Computed values

At the DFT (r2SCAN) level, vacancy-mediated lithium diffusion in TiB$_{2}$ (space group P6/mmm, No. 191) (on the Ti sublattice, in a pair with one Ti vacancy) shows a Bader charge on Li at the saddle point of 0.85 e, a transition-state lithium magnetic moment of 0 μB, a V$_{rel}$ (saddle point) of 3.2 Å³, a shortest Li-B interatomic distance at the saddle point of 2.19 Å and a shortest Li-Ti interatomic distance at the saddle point of 2.46 Å.
According to DFT (r2SCAN), gallium-site zinc paired with a lithium interstitial in monoclinic Ga$_{2}$O$_{3}$ (charge 0, on the Ga site with 6 O at 1.94 to 2.07 Å, atom: Li with 4 O at 1.81 to 2.11 Å, 1 Zn at 2.25 Å and 1 Ga at 2.33 Å, part of the defect) has a ground-state Bader charge of Li of 0.82 e.
At the DFT (r2SCAN) level, an Li atom dissolved interstitially in amorphous W$_{64}$B$_{20}$N$_{16}$ (relaxed from the largest voids, site-averaged) (remark: a learned potential made the glass) shows a Bader effective charge of Li at the easiest hop's saddle, positive for electron loss of 0.82 e, a V$_{B}$(Li) at the TS of the lowest-E$_{a}$ hop of 2.5 Å³, a magnetic moment on Li at the transition state for the lowest-energy-barrier hop of 0 μB and a d$_{NN}$(Li) at the saddle point of the lowest-barrier hop of 1.84 Å.
According to DFT (r2SCAN), Li on Ta's site in amorphous Ru37Ta37N26 (mean over sites) (remark: a learned potential made the glass) has a Q$_{B}$(Li) of 0.88 e, a Bader volume of Li of 3.2 Å³, a magnetic moment of Li of 0 μB and a nearest-neighbor distance of Li of 2.04 Å.